Computed values

r²SCAN+rVV10 predicts that the (001) NiPt2 surface (I41/amd) (11.4 Å film) has a density of states within about 0.2 eV of the Fermi level of 1.051 states/eV per atom, a spin polarisation near the Fermi level of -58.06 % and a largest spin moment on one atom of 1.059 μB.
DFT-r2SCAN predicts that Pt2Mo2NbW3 (I212121) has a density of states within about 0.4 eV of the Fermi level of 0.822 states/eV per atom.
r²SCAN+rVV10 predicts that the (101) surface of MgTi (P4/nmm) (10.9 Å film) has a surface energy of 1.6 J/m2.
DFT-PBEsol gives Si incorporated on the Ge sublattice (site 4 of 4) in Fe2Y3Ge7 (P2/m) (1 in 14) a density of states within about 0.4 eV of the Fermi level of 0.565 states/eV per atom.
DFT-r2SCAN predicts that the (100) Bi2Co2TaSc surface (Pmn21) (4.3 Å film) has an ionization energy of 4.1 eV.
PET-OMat-S (machine-learned potential) gives P substituting for N in FeRhCo2N (P2/m) (1 in 6) a substitution energy of 0.8 eV.
DFT-r2SCAN gives Cs substituting for Ba in Ba2Sc2O5 (Pbam) (1 in 8) a net spin moment of the cell of 0.999 μB and a largest spin moment on one atom of 0.216 μB.
MACE-MPA-0 (machine-learned potential) gives ZnMg3Cd4O8 (P1) a shear modulus (Hill average) of 29.97 GPa, a Young's modulus (Hill average) of 81.69 GPa, a highest zone-centre vibration of the computed cell of 509.1 cm⁻¹, an energy of mixing from CdZnO2 and CdMgO2 in the Cm structure of -1.801 meV/atom, a Poisson's ratio (Hill average) of 0.363 and a longitudinal speed of sound in a polycrystal of 5.203 km/s.
DFT (LDA) predicts that Sb substituting for Ta (next to 13 Ta and 1 Te) in a sheet of Ta5Te2 (1 in 20) has a density of states within about 0.4 eV of the Fermi level of 0.656 states/eV per atom.
DFT-r2SCAN predicts that Ga2Al3P5 (Imm2) has a theoretical band gap of 1.9 eV.
DFT-PBEsol predicts that Fe incorporated on the Ni sublattice in Al4Cu2NiRh (C2) (1 in 4) has a density of states within about 0.4 eV of the Fermi level of 0.347 states/eV per atom, a spin polarisation near the Fermi level of -0.14 %, a net spin moment of the cell of 0.502 μB and a largest spin moment on one atom of 0.564 μB.
DFT-HSE06 predicts that Au substituting for Zn (site 2 of 3) in La2Zn4Al3Si (C222) (1 in 12) has a density of states within about 0.4 eV of the Fermi level of 0.243 states/eV per atom.
DFT-PBEsol predicts that a neutral O interstitial in NiNaAsO4 (P-1) (42-atom cell) has a net spin moment of the cell of 12 μB and a largest spin moment on one atom of 1.565 μB.
DFT-r2SCAN gives a neutral Se monovacancy (site 4 of 5) in SnGe7Se7Te (Pmm2) (32-atom cell) (remark: doubtful: the cells may differ in a second way, such as a distortion that only some of them made, so their differences needn't come from the stated change) a largest shift of a host atom of 2.780 Å.
DFT-HSE06 predicts that S substituting for O (2-fold site) in H8CdCuO4Cl4 (P-1) (1 in 8) (remark: doubtful) has a theoretical widest gap near the Fermi level of 3.179 eV.
r²SCAN+D3(BJ)-ATM predicts that Sn incorporated on the Ga sublattice in TaGa2SbO8 (Cmmm) (1 in 8) (remark: doubtful: the moment doesn't fit the electron count, so bands are partly filled on this k-mesh) has a net spin moment of the cell of 0.556 μB and a largest spin moment on one atom of 0.057 μB.